Simulation summary

EtCOOH adsorbed on bare RuAl(110), 1.00 intact molecules per nm²
functional: r2SCAN+rVV10
Q_Bader(adsorbate), net: -0.83 e
change in work function on adsorption (ΔΦ): -0.80 eV

Ca-doped tetragonal (P42/nmc) ZrO2 with Ca on 3.12% of cation sites and compensating vacancies on 1.56% of O sites, polar-phase (111) in-plane lattice, ε∥ = 0%, this phase in its lowest-energy epitaxial orientation, single quasirandom Zr31CaO63 supercell
functional: DFT (PBEsol)
remark: not checked against measurements
shortest lattice parameter of the pseudocubic cell: 5.083 Å
bpc (apc ≤ bpc ≤ cpc): 5.084 Å
largest pseudocubic lattice parameter: 5.182 Å

clean Si(111)-(2×2) adatom reconstruction, reaction Si2H6(g) → Si2H5* + H* (dissociative adsorption; Si2H5 goes to the Si rest atom and H to the Si adatom) at an adatom and the nearest rest atom (bare Si and bare Si), surface cell area 1.54 nm²
functional: rev-vdW-DF2//r2SCAN+rVV10
remark: not checked against measurements
energy of adsorption before reaction, with negative values for bound states: -0.38 eV
E(product) − E(separated reactants): -1.89 eV

SiN:H (Si-rich, amorphous, H content 13 at.%, model Si52N56H16), reaction Si-N + NH3 → Si-NH2 + H-N of one molecule with one Si-N bond, one site selected as typical, initial bond length 1.71 Å, attacked Si linked to 1 H and 3 N, leaving-group N to 3 Si at 115° and 118° to the bond being broken
functional: PBE0-D3(BJ) on r2SCAN+rVV10 geometries
remark: barely checked against measurements; the glass is a bond-switching model; other bonds change too; probably about 0.2 eV too low, to judge by coupled cluster on molecules; includes the molecule's move from another atom, where it may react more easily; the attacked bond doesn't fully break
activation energy Ea from the lowest-energy pre-reaction state at the bond: 2.38 eV

H_i in a-In-Ga-O (In:Ga = 1:1), charge +1, H bonded to an O whose In neighbours lie at 2.07 and 2.18 Å, next O at 1.78 Å from the H
functional: r2SCAN meta-GGA
remark: a learned potential made the glass; this method's wavenumbers just missed their lab check
harmonic vibrational frequency of the O-H stretch: 3386 cm^-1
O–H distance: 0.981 Å
net charge on H by Bader partitioning: 0.61 e

CH3NH2 adsorbed on Al/Ni-terminated NiAl(110)
functional: rev-vdW-DF2
remark: this method missed its lab check
energy of adsorption (negative = exothermic): -1.08 eV
formation energy E_f with respect to gaseous CH4, NH3 and H2: -0.04 eV

amorphous phase of InGaZnO4 (270 K/ps quench), Ga atom (bonded to 4 O; 2.38 Å from the defect) at interstitial H (charge +1; as a hydroxyl; nearest metals Ga at 2.4 Å, Zn at 2.4 Å, Zn at 2.6 Å, Zn at 2.9 Å and Zn at 3.2 Å)
functional: HSE06 on r2SCAN geometries
remark: such values missed their lab check; a learned potential made the glass
C_Q (e²qQ/h) of ⁷¹Ga: 34.9 MHz

CHCHC(O)CHCHCCH on Mo(110)
functional: r2SCAN+rVV10//rev-vdW-DF2
remark: the same calculation in rev-vdW-DF2 missed its lab check
formation energy E_f with respect to gaseous CH4, H2O and H2: 5.08 eV

tetragonal (P4mm) KNbO3(001) sandwiched between NbO2-terminated SrNbO3(001) electrodes under short-circuit conditions, 17 cation planes thick, ending in KO, cubic perovskite SrNbO3 strained to fit the film, abrupt single-domain model, polarity named as it started
functional: TASK on r2SCAN+rVV10 geometries
remark: the same calculation in HSE06 missed its lab check; the film lost most of its polarization as it relaxed; sensitive to the k-mesh; carriers spilled into the film in r2SCAN+rVV10, so barriers and fields reflect a pinned band edge, not the interface; rough, as the potential in the film isn't linear
electron injection barrier at the electrode from which the polarization points away: -0.44 eV
electron barrier Φe at the interface with positive bound polarization charge: -0.42 eV
Schottky barrier for holes ΦBp (P away from the contact): 2.84 eV
φBp at the interface where P points from the film into the electrode: 2.83 eV

gaseous TaCl4I, name: tetrachloroiodotantalum
functional: ωB97X-D3(BJ)
shortest Ta–Cl bond length (central atom to ligand): 2.268 Å
longest Ta(center)–Cl(ligand) distance: 2.310 Å
r(Ta-I): 2.608 Å
smallest ∠(Cl–Ta–Cl): 90 degrees
largest Cl–Ta–Cl bond angle: 180 degrees
smallest angle subtended at tantalum by its chlorine and iodine neighbours: 90 degrees

Hf-substituted perovskite SrTiO3 (1 Hf on Ti sites per 4 formula units), (001) epi film, biaxial strain -1%, SG P4, pc axes a ≤ b, single domain, 0 K, const. strain
functional: r2SCAN+rVV10 with PBEsol's Born charges and ε∞
remark: this method missed its lab check; functionals give different space groups; for one orientation of the dopants; the cell is polar, so this may be a frozen ferroelectric's response; r2SCAN+rVV10 missed a lab check of how strain shifts anatase's soft mode; omits the quantum motion that keeps real SrTiO3 non-polar
field-induced polarization perpendicular to the film at 1 MV/cm, for the softer field polarity: 4.06 μC/cm²
energy density ∫E dP on charging to 1 MV/cm in the softer of the two out-of-plane directions: 2.12 J/cm³

Si–N hydrolysis of SiH2(NH2)-NHSiH3 (H-rich nitride/polysilazane cluster model) in pure water, pure water, 3 explicit water molecules added, via the associative pathway
functional: PBE0-D3(BJ)/SMD//B3LYP-D4
remark: this method missed its lab check
ΔG of the reactant complex vs. separated reactants (25 °C): 11.1 kJ/mol
ΔG of TS1 for Si-O bond formation at 25 °C with respect to the separate reactants: 74.3 kJ/mol
ΔG(INT1, adduct) at 25 °C relative to separated reactants: -14.0 kJ/mol
Gibbs free energy of the second transition state (H transfer) relative to the separated reactants at 25 °C: 17.2 kJ/mol
Gibbs free energy of the second intermediate (adduct) relative to the separated reactants at 25 °C: 15.5 kJ/mol
Gibbs free energy of the third intermediate (adduct) relative to the separated reactants at 25 °C: -1.6 kJ/mol

pristine Ru(0001) against hydroxylated m-ZrO2(-111) carrying 4.5 μ-OH per nm², initial uptake of tricarbonyl(trimethylenemethane)ruthenium after the inhibitor acetylacetone (enol) (100 Pa; a layer with a one-molecule gap in each cell wherever it stays), precursor partial pressure 10 Pa
functional: transition-state theory on r2SCAN+rVV10 (no better than guessing on published processes)
remark: this method missed its lab check on sticking probabilities; first steps on ideal surfaces, not a film's selectivity; the limits are for a further step that takes 1 s or no time; this approach missed its lab check on selectivity; uptake on Ru(0001) is rough; uptake on ZrO2 may be too low
lower bound on log10(r_uptake on Ru(0001) / r_uptake on ZrO2) at 150 °C: 16.6
lower bound on log10(r_uptake on Ru(0001) / r_uptake on ZrO2) at 250 °C: 14.3
lower bound on log10(r_uptake on Ru(0001) / r_uptake on ZrO2) at 350 °C: 12.6
upper end of the range of log10(rate on Ru(0001) / rate on ZrO2) for uptake at 150 °C: 19.8
upper end of the range of log10(rate on Ru(0001) / rate on ZrO2) for uptake at 250 °C: 18.4
upper end of the range of log10(rate on Ru(0001) / rate on ZrO2) for uptake at 350 °C: 16.1

reaction Pt(Cp)* + H* → Pt* + CpH* on Si-terminated PtSi(011) (axes b < a < c)
functional: harmonic transition-state theory on rev-vdW-DF2
remark: this method missed its lab check on barriers; only an estimate, as no saddle converged
log₁₀(k1/s⁻¹), forward step, per site with θ = 1 for each adsorbed reactant, T = 200 °C: -1.6
log₁₀(k1/s⁻¹), forward step, per site with θ = 1 for each adsorbed reactant, T = 300 °C: 1.2
log₁₀(k1/s⁻¹), forward step, per site with θ = 1 for each adsorbed reactant, T = 400 °C: 3.2
log10 of the backward rate constant in site⁻¹ s⁻¹ at 300 °C and unit coverages: 3.1

H-precovered 4H-SiC(0001) surface with bilayer steps, bare only where the reaction needs open sites, reaction PH3(g) → PH2* + H* (dissociative adsorption; PH2 goes to the Si atom and H to the C atom) at an atom of a step's edge and a top atom bonded to it (bare C and bare Si), surface cell area 2.62 nm²
functional: RPBE//r2SCAN+rVV10
remark: r2SCAN+rVV10 missed its lab check on barriers
barrier height referenced to the adsorbed state: 0.65 eV
apparent activation energy (TS relative to the separated reactants): 0.17 eV
Ea,rev: 2.66 eV

fluorinated β-Ga2O3(010), θ(F) = 11.6 nm⁻², ligand transfer F* + SiCl4 → Cl* + SiFCl3, which hands Cl to a top Ga atom (originally bonded to 3 F and 2 O), surface unit cell of 1.37 nm²
functional: RPBE//r2SCAN+rVV10
remark: r2SCAN+rVV10 missed its lab check on barriers; includes a rearrangement after desorption; the surface is metastable, as it has a lower form
overall barrier height with desorption, max(Ej − Ei) for state j after state i: 1.08 eV